Relaxed structures from a DFT study of N on O's site near the interface of amorphous HfO2 on amorphous InGaZn4O7

They can include metastable forms and reference structures, such as a clean host or a free molecule. Learned potentials proposed many of the starting structures, and made any amorphous part.

A periodic cell (Ga11Hf40In11NO156Zn44, charge +3, net moment 2 μB), relaxed in r2SCAN:
263
Lattice="11 0 0 0 11 0 0 0 26.5684" pbc="T T T"
O 7.324 8.9 0.187
O 2.922 6.704 0.576
O 0.076 7.297 0.626
O 4.626 8.578 0.666
In 1.834 2.514 0.758
Zn 1.83 8.317 0.919
Zn 7.336 6.953 1.012
O 9.745 9.596 0.973
Zn 5.729 1.75 1.146
Zn 0.094 10.977 1.054
O 1.569 4.505 1.317
O 6.086 5.437 1.368
O 1.809 10.062 1.503
O 5.386 10.869 1.476
In 7.811 10.379 1.644
N 5.046 8.023 1.708
Zn 4.283 5.992 1.762
O 0.161 1.747 1.976
Zn 3.49 10.84 2.037
Zn 10.081 8.022 2.252
O 2.929 1.746 2.377
O 5.719 2.906 2.635
O 8.417 7.114 2.639
O 8.963 4.017 2.654
Zn 7.011 4.295 2.651
Ga 9.601 2.348 2.832
O 8.592 0.811 2.908
Zn 1.49 5.129 3.101
O 3.549 5.532 3.489
In 3.925 3.19 3.621
O 0.16 6.444 3.641
Zn 5.407 8.66 3.633
O 6.998 9.738 3.62
Zn 1.263 1.72 3.662
O 4.169 10.221 3.909
O 10.267 9.123 3.958
In 9.075 5.677 4.079
Zn 5.842 0.283 4.304
O 1.917 3.529 4.282
Zn 9.788 0.044 4.392
O 2.29 8.214 4.48
O 10.323 1.942 4.583
O 7.114 4.843 4.57
Ga 0.463 7.917 4.736
Zn 8.303 8.808 4.741
Ga 3.439 6.742 4.92
O 1.56 0.267 5.012
O 5.053 2.02 5.027
Ga 2.833 9.909 5.13
O 5.116 7.515 5.241
Zn 6.449 3.31 5.465
O 8.298 7.143 5.659
Zn 1.077 4.556 5.79
O 10.097 4.926 5.826
O 8.888 10.362 6.021
Zn 9.658 3.02 6.126
Zn 6.59 6.104 6.06
O 2.451 5.932 6.261
O 6.023 10.807 6.299
Ga 1.232 1.283 6.544
O 0.186 7.891 6.554
O 7.83 2.378 6.671
Zn 4.7 1.253 6.767
O 5.4 4.578 6.811
Zn 5.328 8.966 6.811
Ga 7.689 0.469 6.905
O 0.609 2.975 6.896
O 3.356 9.411 6.853
In 9.521 6.539 7.316
Zn 10.27 9.571 7.313
O 2.889 1.07 7.389
O 0.065 0.341 7.613
Zn 3.755 5.18 7.612
Zn 1.915 7.598 7.692
O 7.695 5.487 7.955
O 6.265 8.232 8.3
In 6.618 3.661 8.409
O 5.263 2.035 8.467
Ga 2.711 10.446 8.457
O 7.668 0.237 8.704
Zn 0.689 3.881 8.682
O 10.806 5.608 8.694
O 3.45 6.866 8.748
O 9.403 8.41 8.676
O 1.42 9.158 8.795
O 2.644 4.131 8.934
Zn 3.324 2.324 9.2
Ga 0.249 0.946 9.365
Zn 5.757 0.558 9.633
In 6.793 6.472 9.575
Zn 4.583 8.287 9.621
O 4.219 10.231 9.592
O 2.046 0.787 9.797
O 10.689 2.62 9.762
In 7.728 9.357 9.788
O 5.366 4.931 9.988
In 10.926 8.995 10.299
O 10.076 10.944 10.324
Zn 8.31 1.365 10.408
O 7.393 3.134 10.391
Ga 10.355 5.933 10.435
In 3.303 5.551 10.463
O 8.502 6.128 10.83
O 6.247 8.068 10.842
O 4.091 2.123 11.026
O 0.592 7.159 10.996
O 6.949 0.027 11.085
Zn 5.593 3.381 11.351
In 3.33 0.021 11.524
O 9.012 8.901 11.477
Zn 8.482 4.283 11.605
O 3.765 7.334 11.564
Zn 10.797 2.635 11.726
O 10.503 4.576 11.694
O 1.55 9.892 11.92
Zn 2.05 8.04 12.114
O 2.418 4.711 12.168
Zn 9.454 10.667 12.243
O 9.114 1.635 12.29
Zn 2.773 2.703 12.408
Zn 8.322 7.409 12.491
Ga 5.213 8.039 12.534
O 4.768 9.828 12.579
Zn 6.434 10.839 12.943
O 1.037 1.877 12.959
Zn 0.597 5.478 13.079
O 5.155 4.024 13.17
O 3.726 0.99 13.447
O 6.556 7.057 13.363
O 8.204 4.142 13.526
O 1.439 7.165 13.714
Zn 1.047 10.899 13.691
O 6.569 1.647 13.809
Zn 3.506 4.997 13.805
O 9.56 6.701 13.849
Ga 8.297 2.312 13.855
Zn 6.507 5.129 13.916
O 10.204 10.005 13.896
Zn 10.757 8.149 14.306
O 7.168 9.616 14.301
O 2.935 3.184 14.443
O 10.931 4.311 14.629
O 4.514 8.183 14.631
Zn 4.084 10.289 14.563
Hf 4.819 2.234 14.697
O 2.201 9.759 14.874
Hf 1.09 2.694 14.986
O 9.331 1.575 15.193
Hf 9.267 5.297 15.309
Hf 2.578 7.745 15.383
Hf 8.755 10.338 15.403
O 3.053 5.776 15.5
Hf 6.509 7.881 15.506
O 0.963 0.857 15.607
O 7.237 5.932 15.575
O 4.762 0.687 16.017
O 5.051 3.79 16.055
O 0.632 7.953 16.129
O 8.46 8.37 16.14
O 8.163 3.805 16.207
O 7.546 0.478 16.581
O 10.254 10.009 16.679
O 1.776 3.309 16.819
Hf 1.316 10.275 16.867
O 5.362 6.593 17.016
O 5.849 9.116 17.012
O 9.779 6.041 17.105
Hf 8.721 2.123 17.197
Hf 3.328 4.625 17.161
O 2.908 8.768 17.159
Hf 6.558 4.757 17.342
Hf 10.107 8.033 17.485
Hf 5.826 0.072 17.667
O 1.906 0.693 18.114
O 10.206 3.531 18.079
Hf 4.448 7.937 18.188
O 10.094 1.044 18.318
O 7.216 2.879 18.313
O 2.938 6.24 18.369
Hf 0.861 2.303 18.515
O 4.854 4.3 18.513
O 7.643 5.858 18.734
O 0.41 9.323 18.672
O 8.759 8.683 18.974
O 4.675 9.902 18.982
O 7.418 0.269 19.064
O 5.065 1.522 19.231
O 2.267 3.821 19.204
Hf 9.528 5.148 19.162
O 0.17 6.75 19.298
Hf 9.29 10.651 19.591
O 5.553 7.423 19.885
Hf 4.132 3.263 20.087
Hf 1.793 5.703 20.065
Hf 7.152 2.032 20.27
Hf 7.596 7.69 20.284
O 8.587 3.662 20.404
O 0.526 2.002 20.518
Hf 1.024 8.841 20.46
Hf 4.303 0.012 20.561
O 2.656 7.565 20.665
O 2.342 10.35 20.67
O 10.862 4.674 20.8
O 8.902 1.161 20.887
O 8.908 6.414 20.922
O 3.266 1.719 21.149
O 5.862 3.477 21.096
O 10.783 10.37 21.089
O 3.419 4.92 21.286
O 8.265 9.553 21.359
O 6.118 0.563 21.467
Hf 9.938 2.783 21.588
Hf 4.6 7.439 21.724
Hf 1.515 0.819 21.87
O 4.711 9.483 21.887
O 6.655 7.96 22.212
O 10.798 7.978 22.153
O 1.288 5.938 22.427
Hf 10.128 5.873 22.431
Hf 6.623 10.056 22.635
O 7.797 2.584 22.742
O 1.494 3.082 22.843
O 5.537 5.939 22.832
Hf 6.454 4.111 22.941
Hf 9.886 9.938 22.944
O 10.768 1.094 23.075
O 1.374 9.742 23.054
Hf 2.729 4.517 23.167
O 10.129 3.97 23.29
O 8.108 5.549 23.333
O 3.389 7.505 23.358
O 4.529 3.434 23.569
Hf 1.338 7.713 23.569
O 8.226 10.927 23.645
O 2.588 0.849 23.686
O 8.566 8.41 24.021
Hf 6.997 7.061 24.143
O 5.742 0.603 24.332
Hf 7.768 1.643 24.644
Hf 0.275 2.587 24.565
O 10.841 6.78 24.627
O 5.564 8.722 24.624
Hf 4.038 1.842 24.751
O 2.45 5.779 24.829
O 10.72 9.604 24.867
O 7.06 3.642 24.998
Hf 1.806 10.504 24.976
Zn 8.932 4.63 25.117
O 9.477 2.091 25.326
O 2.267 3.025 25.313
Hf 3.929 7.304 25.31
O 5.527 6.165 25.43
O 2.183 8.534 25.404
O 10.805 4.248 25.785
Hf 9.55 8.238 25.829
O 8.309 6.504 25.873
O 3.695 10.968 25.852
O 0.865 0.973 26.008
Hf 5.697 10.287 26.015
Zn 5.761 4.389 26.265
Hf 1.028 5.692 26.316
O 4.707 2.747 26.426
O 7.186 0.716 26.494

A periodic cell (Ga11Hf40In11NO156Zn44, charge +1), relaxed in r2SCAN:
263
Lattice="11 0 0 0 11 0 0 0 26.5684" pbc="T T T"
O 4.767 8.486 0.288
O 2.81 6.686 0.638
O 10.978 7.34 0.586
In 2.004 2.594 0.684
Zn 1.809 8.33 0.926
O 9.807 9.672 1.039
Zn 0.124 0.075 1.057
Zn 5.663 1.716 1.113
Zn 7.117 6.869 1.112
O 1.462 4.508 1.282
O 5.342 10.766 1.442
O 5.986 5.06 1.461
N 5.376 7.83 1.481
O 1.79 10.081 1.493
In 7.91 10.534 1.572
Zn 4.362 6.227 1.899
O 0.295 1.825 1.97
Zn 3.441 10.893 1.968
Zn 10.059 8.059 2.256
O 3.019 1.832 2.364
O 8.395 7.14 2.627
Zn 7.019 4.007 2.692
O 8.99 4.027 2.67
O 8.754 0.894 2.848
Ga 9.756 2.417 2.839
O 5.872 2.404 2.884
Zn 5.424 9.14 2.859
Zn 1.53 5.174 3.054
O 7.067 9.938 3.534
Zn 1.36 1.75 3.647
In 3.973 3.271 3.644
O 3.574 5.551 3.554
O 0.188 6.48 3.63
O 4.21 10.398 3.858
In 9.047 5.704 4.041
O 10.265 9.139 3.97
Zn 5.843 0.612 4.151
O 1.912 3.582 4.255
Zn 9.777 0.065 4.372
O 7.086 4.815 4.533
O 2.317 8.277 4.53
O 10.384 1.961 4.618
Zn 8.217 8.817 4.626
Ga 0.481 7.954 4.732
O 1.629 0.329 5.013
Ga 3.46 6.809 4.982
Ga 2.929 9.979 5.097
O 4.89 2.267 5.227
O 5.094 7.501 5.423
Zn 6.416 3.387 5.596
O 8.251 7.171 5.629
Zn 1.079 4.588 5.752
O 10.087 4.967 5.799
Zn 6.497 6.197 5.876
O 8.892 10.386 6.012
Zn 9.668 3.061 6.112
O 6.066 10.942 6.176
O 2.436 5.959 6.32
Ga 1.229 1.336 6.527
O 0.14 7.884 6.542
Zn 5.45 9.051 6.632
O 7.859 2.431 6.704
Zn 4.662 1.204 6.801
O 3.508 9.63 6.824
Ga 7.707 0.515 6.878
O 0.608 3.03 6.904
O 5.51 4.721 6.933
In 9.505 6.551 7.275
Zn 10.257 9.586 7.276
O 2.848 1.162 7.462
O 0.093 0.349 7.607
Zn 3.792 5.219 7.628
Zn 1.696 7.368 7.863
O 7.894 5.407 8.12
O 6.356 8.305 8.222
In 6.682 3.653 8.45
Ga 2.703 10.443 8.418
O 5.293 2.051 8.476
O 7.673 0.258 8.687
Zn 0.747 3.935 8.675
O 10.987 5.761 8.662
O 9.429 8.43 8.681
O 1.44 9.115 8.761
O 2.701 4.145 8.945
O 3.433 6.876 8.855
Zn 3.331 2.313 9.199
Zn 4.652 8.338 9.335
Ga 0.265 0.969 9.353
Zn 5.75 0.57 9.63
In 6.834 6.464 9.551
O 4.221 10.237 9.569
In 7.73 9.361 9.739
O 2.04 0.735 9.834
O 10.761 2.659 9.753
O 5.422 4.921 10.03
In 10.959 9.03 10.302
O 10.09 10.972 10.328
Zn 8.304 1.334 10.423
O 7.418 3.109 10.433
Ga 10.379 5.963 10.408
In 3.371 5.505 10.519
O 6.111 8.025 10.745
O 8.532 6.167 10.848
O 4.108 2.088 11.025
O 0.579 7.193 11.032
O 6.93 10.996 11.077
Zn 5.614 3.344 11.374
O 8.976 8.922 11.458
In 3.332 10.974 11.513
Zn 8.489 4.308 11.605
Zn 10.811 2.639 11.721
O 10.492 4.584 11.659
O 1.568 9.817 11.917
O 3.742 6.976 12.023
O 2.336 4.604 12.125
Zn 2.074 7.977 12.163
O 9.122 1.626 12.294
Zn 9.443 10.661 12.25
Zn 2.772 2.651 12.403
Zn 8.363 7.422 12.509
Ga 5.23 7.978 12.461
O 4.746 9.747 12.558
Zn 6.396 10.809 12.941
O 1.027 1.832 12.96
Zn 0.573 5.451 13.08
O 5.147 4.026 13.168
O 3.741 0.935 13.449
O 6.582 7.082 13.355
O 8.19 4.133 13.522
Zn 3.477 5.059 13.707
Zn 1.041 10.877 13.696
O 6.551 1.639 13.784
O 1.399 7.125 13.759
Ga 8.283 2.299 13.851
Zn 6.492 5.142 13.905
O 9.559 6.681 13.863
O 10.199 9.984 13.896
Zn 10.753 8.132 14.347
O 7.16 9.627 14.313
O 2.948 3.175 14.412
O 10.911 4.272 14.621
Zn 4.08 10.259 14.59
Hf 4.812 2.234 14.703
O 4.521 8.231 14.753
O 2.174 9.736 14.876
Hf 1.112 2.686 14.985
O 9.302 1.55 15.194
Hf 9.247 5.271 15.312
Hf 2.582 7.724 15.402
Hf 8.752 10.329 15.417
O 3.071 5.756 15.48
Hf 6.5 7.884 15.522
O 0.963 0.858 15.623
O 7.218 5.921 15.571
O 4.765 0.684 16.029
O 5.059 3.769 16.069
O 8.464 8.356 16.134
O 8.142 3.782 16.208
O 0.639 7.928 16.161
O 7.541 0.457 16.603
O 10.259 9.983 16.679
O 1.793 3.31 16.81
Hf 1.31 10.251 16.88
O 5.35 6.563 17.033
O 9.753 6.017 17.097
O 5.884 9.094 17.064
Hf 8.708 2.104 17.216
Hf 3.33 4.646 17.18
O 2.899 8.763 17.174
Hf 6.547 4.736 17.353
Hf 10.109 8.002 17.506
Hf 5.819 0.064 17.695
O 1.906 0.671 18.118
O 10.201 3.512 18.068
Hf 4.446 7.923 18.201
O 10.081 1.017 18.319
O 7.214 2.869 18.332
O 2.931 6.239 18.398
Hf 0.857 2.283 18.5
O 4.85 4.286 18.527
O 0.413 9.289 18.685
O 7.639 5.857 18.752
O 8.753 8.662 18.969
O 4.651 9.897 18.988
O 7.408 0.258 19.085
O 5.067 1.508 19.246
O 2.256 3.809 19.204
Hf 9.535 5.126 19.18
O 0.146 6.693 19.264
Hf 9.275 10.625 19.621
O 5.514 7.383 19.884
Hf 4.118 3.258 20.115
Hf 1.756 5.653 20.13
Hf 7.142 2.01 20.312
Hf 7.583 7.624 20.257
O 8.593 3.641 20.409
O 0.518 1.969 20.482
Hf 1.028 8.838 20.489
Hf 4.307 0.002 20.585
O 2.617 7.522 20.744
O 2.344 10.336 20.709
O 10.872 4.652 20.793
O 8.899 1.15 20.902
O 8.903 6.379 20.952
O 5.854 3.464 21.119
O 10.781 10.362 21.101
O 3.259 1.707 21.152
O 3.386 4.851 21.334
O 8.282 9.52 21.349
O 6.104 0.546 21.498
Hf 9.965 2.776 21.581
Hf 4.585 7.405 21.752
Hf 1.49 0.822 21.882
O 4.717 9.439 21.856
O 6.677 7.895 22.144
O 10.844 7.936 22.115
O 1.286 5.859 22.443
Hf 10.095 5.876 22.512
Hf 6.637 9.972 22.636
O 7.78 2.578 22.758
O 1.419 2.997 22.768
O 5.559 5.914 22.816
Hf 6.42 4.089 22.98
Hf 9.883 9.896 22.967
O 10.74 1.079 23.081
O 1.319 9.708 23.085
Hf 2.651 4.412 23.245
O 10.121 3.944 23.276
O 8.111 5.514 23.407
O 3.444 7.509 23.438
O 4.506 3.412 23.6
Hf 1.381 7.65 23.558
O 2.591 0.811 23.667
O 8.204 10.892 23.651
O 8.624 8.341 23.95
Hf 6.97 7.071 24.138
O 5.728 0.657 24.347
O 5.807 8.851 24.392
Hf 7.751 1.62 24.637
Hf 0.187 2.596 24.576
O 10.809 6.749 24.551
Hf 4.037 1.75 24.731
O 2.351 5.78 24.847
O 10.645 9.69 24.924
O 7.004 3.604 25.04
Hf 1.767 10.483 24.985
O 2.19 3.132 25.173
Zn 8.807 4.727 25.237
O 9.466 1.975 25.373
O 5.495 6.131 25.4
O 2.104 8.512 25.403
Hf 3.857 7.231 25.459
O 10.651 4.27 25.793
O 3.665 10.932 25.813
Hf 9.434 8.346 25.875
O 0.942 1.04 26.015
O 8.188 6.58 25.954
Hf 5.729 10.198 25.985
Zn 5.658 4.328 26.274
Hf 0.903 5.716 26.309
O 7.093 0.843 26.537
O 4.471 2.696 26.507
O 7.532 9.175 26.514

A periodic cell (Ga11Hf40In11NO156Zn44, charge +5), relaxed in r2SCAN:
263
Lattice="11 0 0 0 11 0 0 0 26.5684" pbc="T T T"
O 3.067 6.6 0.629
O 0.164 7.272 0.673
In 1.42 2.498 0.886
Zn 1.952 8.236 0.93
O 4.384 8.71 0.881
Zn 10.885 10.885 0.933
O 6.477 8.625 0.971
O 9.474 9.501 0.97
O 1.728 10.077 1.141
Zn 7.594 6.633 1.165
O 6.093 5.468 1.29
O 5.302 0.048 1.397
O 1.48 4.502 1.413
Zn 5.684 1.928 1.485
N 5.384 8.442 1.575
In 7.7 10.542 1.691
Zn 4.202 5.468 1.814
Zn 3.354 10.93 1.942
O 10.682 1.614 1.989
Zn 10.066 7.973 2.275
O 4.99 3.477 2.43
O 7.544 1.463 2.489
O 2.555 1.677 2.479
O 8.698 4.093 2.735
Ga 9.138 2.339 2.846
Zn 6.712 4.342 2.806
O 8.381 7.169 2.778
Zn 1.309 5.183 3.162
O 3.298 5.516 3.546
O 6.983 9.818 3.605
Zn 0.856 1.746 3.655
O 10.986 6.453 3.696
Zn 5.368 8.683 3.663
In 3.538 3.123 3.796
O 4.054 10.251 3.807
O 10.236 9.141 3.966
In 8.877 5.682 4.198
Zn 5.78 0.314 4.255
O 1.557 3.489 4.327
O 9.896 1.816 4.528
O 2.146 8.251 4.468
O 6.881 4.929 4.663
Ga 0.353 7.887 4.8
Zn 8.266 8.832 4.759
Zn 10.175 10.908 4.803
Ga 3.273 6.763 4.92
O 1.304 0.261 5.035
O 4.965 2.025 4.951
O 4.943 7.55 5.136
Ga 2.718 9.948 5.054
Zn 6.285 3.37 5.56
O 8.165 7.174 5.711
Zn 0.891 4.593 5.849
O 9.928 4.892 5.877
O 8.879 10.28 6.114
Zn 9.49 2.989 6.158
O 5.985 10.767 6.245
O 2.312 5.892 6.255
Zn 6.386 6.239 6.273
Ga 1.186 1.33 6.608
O 0.039 7.828 6.592
Zn 4.667 1.2 6.741
O 7.694 2.329 6.684
Zn 5.211 8.956 6.719
O 3.324 9.588 6.758
Ga 7.643 0.419 6.898
O 0.428 2.966 6.907
O 5.299 4.523 6.913
In 9.396 6.515 7.336
O 2.84 1.14 7.369
Zn 10.288 9.504 7.497
O 0.007 0.34 7.624
Zn 3.635 5.174 7.605
O 5.858 7.573 7.862
O 7.747 5.325 8.02
Zn 1.481 7.27 7.972
Ga 2.648 10.394 8.399
O 5.237 1.923 8.474
In 6.533 3.598 8.463
O 10.954 5.75 8.649
O 7.621 0.151 8.696
Zn 0.646 3.888 8.706
O 9.319 8.311 8.739
O 1.293 9.131 8.737
O 3.191 6.761 8.782
O 2.593 4.05 8.946
Zn 3.317 2.267 9.187
Ga 0.214 0.947 9.373
Zn 4.476 8.147 9.369
In 6.82 6.439 9.51
O 4.192 10.121 9.493
Zn 5.773 0.391 9.572
O 2.019 0.698 9.771
O 10.669 2.618 9.784
O 5.363 4.923 10.009
In 7.985 9.447 9.953
O 10.045 10.911 10.32
O 7.375 3.158 10.428
Ga 10.399 6.015 10.412
Zn 8.266 1.429 10.481
In 3.292 5.466 10.477
O 6.306 8.194 10.509
In 0.123 9.073 10.514
O 8.543 6.179 10.808
O 4.066 2.108 11.027
O 0.695 7.153 11.021
O 6.983 0.047 11.116
Zn 5.585 3.367 11.382
O 3.89 7.306 11.443
In 3.399 0.004 11.494
Zn 8.515 4.331 11.578
O 10.537 4.621 11.642
O 9.171 8.912 11.62
Zn 10.839 2.691 11.749
O 1.649 9.842 11.942
O 2.42 4.707 12.203
Zn 2.241 7.986 12.156
Ga 5.392 8.077 12.218
O 9.153 1.684 12.297
Zn 9.518 10.754 12.31
Zn 2.792 2.688 12.428
Zn 8.439 7.377 12.53
O 4.83 9.784 12.514
O 1.059 1.873 12.97
Zn 6.428 10.887 12.976
Zn 0.598 5.532 13.079
O 5.176 4.045 13.178
O 6.592 7.11 13.222
O 3.802 0.939 13.442
O 8.248 4.2 13.502
O 1.528 7.194 13.733
Zn 1.139 10.941 13.736
O 6.616 1.695 13.803
Zn 3.526 4.995 13.821
O 9.698 6.716 13.844
Ga 8.338 2.38 13.865
Zn 6.537 5.171 13.87
O 10.3 10.064 13.916
Zn 10.857 8.208 14.298
O 7.207 9.644 14.278
O 2.974 3.156 14.441
O 10.961 4.34 14.627
Zn 4.135 10.272 14.587
Hf 4.86 2.24 14.708
O 4.549 8.261 14.772
O 2.237 9.781 14.91
Hf 1.115 2.724 15.005
O 9.412 1.641 15.171
Hf 9.321 5.343 15.327
Hf 2.635 7.762 15.432
Hf 8.8 10.38 15.372
O 3.106 5.786 15.506
O 7.281 5.987 15.5
Hf 6.524 7.934 15.455
O 1.02 0.898 15.645
O 4.815 0.696 16.018
O 5.105 3.797 16.052
O 0.679 8.006 16.145
O 8.525 8.398 16.078
O 8.22 3.851 16.201
O 7.594 0.539 16.516
O 10.273 10.074 16.664
O 1.827 3.344 16.826
Hf 1.357 10.31 16.89
O 5.427 6.588 17.015
O 5.954 9.123 17.015
O 9.848 6.081 17.133
Hf 8.792 2.147 17.174
Hf 3.403 4.631 17.158
O 2.938 8.794 17.22
Hf 6.609 4.79 17.328
Hf 10.105 8.097 17.427
Hf 5.903 0.087 17.645
O 1.984 0.718 18.138
O 10.272 3.565 18.071
Hf 4.527 7.96 18.17
O 10.179 1.093 18.305
O 7.279 2.895 18.286
O 3.01 6.249 18.347
Hf 0.938 2.327 18.519
O 4.931 4.299 18.518
O 7.705 5.855 18.738
O 0.352 9.424 18.668
O 8.785 8.681 18.938
O 7.525 0.283 18.988
O 4.758 9.908 18.954
O 5.109 1.524 19.195
O 2.355 3.815 19.223
Hf 9.575 5.141 19.163
O 0.331 6.886 19.412
Hf 9.401 10.643 19.536
O 5.67 7.471 19.86
Hf 1.915 5.716 20.047
Hf 4.217 3.239 20.075
Hf 7.232 2.031 20.206
Hf 7.689 7.708 20.287
O 8.641 3.67 20.392
Hf 1.053 8.757 20.386
O 0.64 2.014 20.549
Hf 4.34 10.992 20.523
O 2.78 7.602 20.65
O 2.4 10.295 20.629
O 8.977 1.143 20.829
O 10.954 4.684 20.752
O 8.992 6.418 20.941
O 5.927 3.401 21.118
O 10.879 10.341 21.085
O 3.338 1.68 21.205
O 3.614 5.041 21.181
O 8.365 9.542 21.316
O 6.194 0.551 21.352
Hf 9.995 2.741 21.559
Hf 4.708 7.446 21.66
Hf 1.585 0.727 21.836
O 4.745 9.5 21.907
O 10.917 7.992 22.178
O 6.718 8.045 22.257
Hf 10.281 5.869 22.381
O 1.417 5.996 22.362
O 5.774 5.917 22.648
Hf 6.676 10.134 22.57
O 7.916 2.545 22.731
Hf 6.578 4.083 22.933
Hf 9.941 9.906 22.896
O 10.843 1.16 22.979
O 1.83 3.323 23.041
Hf 3.031 4.774 23.107
O 1.537 9.746 23.119
O 10.335 3.942 23.213
O 3.566 7.285 23.362
O 8.313 5.54 23.455
Hf 1.529 7.735 23.534
O 4.669 3.53 23.636
O 8.31 10.921 23.55
O 2.333 1.014 23.831
O 8.764 8.37 23.955
Hf 7.12 7.057 24.086
O 5.746 0.551 24.2
Hf 0.533 2.526 24.47
Hf 7.814 1.552 24.632
O 0.03 6.796 24.656
Hf 3.945 2.013 24.802
O 5.618 8.666 24.838
Zn 9.14 4.198 24.882
O 2.557 5.74 24.887
O 10.775 9.711 24.899
O 7.214 3.599 24.955
O 9.552 2.139 25.148
Hf 1.79 10.502 25.097
O 5.611 6.032 25.245
Hf 4.056 7.216 25.378
O 2.339 8.502 25.377
O 2.391 2.984 25.648
Hf 9.807 8.146 25.724
O 3.644 0.119 25.822
O 10.96 4.169 25.762
Hf 5.535 10.42 25.887
O 0.746 0.998 26.05
O 8.191 6.954 25.981
Zn 5.932 4.341 26.214
O 7.371 0.2 26.262
O 5.152 2.543 26.302
Hf 1.131 5.638 26.325
